ZnInGaO4 in R3m, vacancy on O's site, ordered model, (1 Ga + 3 In)-coordinated O site, charge +2 by r2SCAN + T-matrix (remark: not checked against measurements; the defect's scattering is probably a little low; a weak resonance can come from the cell's size; the real, disordered material conducts heat much less well; a lower structure may have been missed; this charge state may not be the stable one) → phonon-scattering resonance frequency f_res 2.3 THz
carbon (C) in Fd-3m, Mo_C defect, charge state +1, 1 unpaired electron by PBEsol (partly with r2SCAN force constants) + T-matrix (remark: not checked against measurements; leaves out scattering by the defect's spin or reorientation; rough, as its electronic state depends on the k-points; sensitive to a small gap between the defect's levels) → phonon-scattering resonance frequency f_res 2.9 THz
beta-silicon carbide, Ge_C defect, charge state +2, 2 unpaired electrons by PBEsol (partly with r2SCAN force constants) + T-matrix (remark: not checked against measurements; the defect's scattering is probably a little low; a weak resonance can come from the cell's size; leaves out scattering by the defect's spin or reorientation; rough, as its electronic state depends on the k-points) → phonon-scattering resonance frequency f_res 4.3 THz
zinc-blende AlAs in F-43m, interstitial Si, charge +2 by HSE06 (partly with r2SCAN force constants) + T-matrix (remark: not checked against measurements; the defect's scattering is probably a little low; a weak resonance can come from the cell's size) → phonon-scattering resonance frequency f_res 1.6 THz
bromellite (beryllia), P_O defect, q = -1 by r2SCAN + T-matrix (remark: not checked against measurements; the defect's scattering is probably a little low; a weak resonance can come from the cell's size; the change in the bonds probably reaches beyond the atoms calculated) → phonon-scattering resonance frequency f_res 7.4 THz
c-boron phosphide, H_i defect, q = -1 by HSE06 (partly with r2SCAN force constants) + T-matrix (remark: not checked against measurements; from a small supercell, whose images affect the defect strongly) → phonon-scattering resonance frequency f_res 6.4 THz
wurtzite AlN in P63mc, K on Al's site, charge -2 by HSE06 (partly with r2SCAN force constants) + T-matrix (remark: not checked against measurements; the defect's scattering is probably a little low; a weak resonance can come from the cell's size) → phonon-scattering resonance frequency f_res 3.8 THz
zinc-blende InP in F-43m, Au on In's site, neutral, 2 unpaired electrons by PBEsol (partly with r2SCAN force constants) + T-matrix (remark: not checked against measurements; leaves out scattering by the defect's spin or reorientation; from a small supercell, whose images affect the defect strongly; sensitive to a small gap between the defect's levels) → phonon-scattering resonance frequency f_res 1.0 THz